LuH2Br (space group R-3m)
functional: HSE06+D3(BJ)
formation energy from the elements: -1.29 eV atom⁻¹

LuRhF6 (space group R-3, #148)
functional: SevenNet-0 (machine-learned potential)
formation energy from the elements: -2.77 eV atom⁻¹

InMnVBr6 (space group P312, #149)
functional: LDA
formation energy from the elements: -1.08 eV atom⁻¹

Ba2SrNa (space group F-43m, #216)
functional: rev-vdW-DF2
formation energy from the elements: 0.08 eV atom⁻¹

TaNb (space group Fd-3m, #227)
functional: HSE06
remark: doubtful: it includes the strain energy of another functional's geometry
formation energy from the elements: 0.00 eV atom⁻¹

Rb2ZrBr5I (space group I4mm, #107)
functional: HSE06
formation energy from the elements: -1.78 eV atom⁻¹

Fr2CsRbPt2H4 (space group Amm2)
functional: BEEF-vdW
formation energy from the elements: -0.28 eV atom⁻¹

SrHfPd2 (space group P4/mmm)
functional: PBEsol
formation energy from the elements: -0.61 eV atom⁻¹

Pt4S2SeOTe4 (space group Cm, #8)
functional: r²SCAN+rVV10
formation energy from the elements: -0.36 eV atom⁻¹

Sr2CaAl3 (space group P4/mmm, #123)
functional: r²SCAN
formation energy from the elements: -0.15 eV atom⁻¹

SrZrO3 (space group P63/mmc)
functional: PBEsol
formation energy from the elements: -3.26 eV atom⁻¹
observed: SrZrO3 (Pnma): formation enthalpy -1767.3 kJ/mol (298 K)

CaPbMo2O8 (space group I-4, #82)
functional: r²SCAN
remark: doubtful: it includes the strain energy of another functional's geometry
formation energy from the elements: -2.42 eV atom⁻¹

Sc2GeTe (space group P63/mmc, #194)
functional: PBEsol
formation energy from the elements: -1.10 eV atom⁻¹

CdGaAlSe3Te (space group P1, #1)
functional: r²SCAN
formation energy from the elements: -0.77 eV atom⁻¹

CsSnTeS2 (space group P1, #1)
functional: MS-B86bl
formation energy from the elements: -0.62 eV atom⁻¹

TaRu5Al4 (space group P4/mmm, #123)
functional: HSE06
remark: doubtful: it includes the strain energy of another functional's geometry
formation energy from the elements: -0.86 eV atom⁻¹

Sc3In2Al2N7 (space group R-3m)
functional: LAK
remark: doubtful: it includes the strain energy of another functional's geometry
formation energy from the elements: -1.17 eV atom⁻¹

Ta2PtPd (space group Cmmm)
functional: BEEF-vdW
formation energy from the elements: -0.41 eV atom⁻¹

Rb2Cs2ThO4 (space group C2/m, #12)
functional: r²SCAN+D4
formation energy from the elements: -2.22 eV atom⁻¹

Cs2CdS2 (space group Ibam, #72)
functional: HSE06
formation energy from the elements: -1.10 eV atom⁻¹

Ta2Mn (space group I4/mmm, #139)
functional: RPA@r²SCAN
formation energy from the elements: -0.17 eV atom⁻¹

yttrium niobate (space group I41/amd, #141)
functional: WC
remark: doubtful: it includes the strain energy of another functional's geometry
formation energy from the elements: -3.17 eV atom⁻¹

In3Al2P5 (space group Imm2, #44)
functional: LDA
remark: doubtful: it includes the strain energy of another functional's geometry
formation energy from the elements: -0.38 eV atom⁻¹

LaNi2B2 (space group C2/c, #15)
functional: PBEsol
formation energy from the elements: -0.48 eV atom⁻¹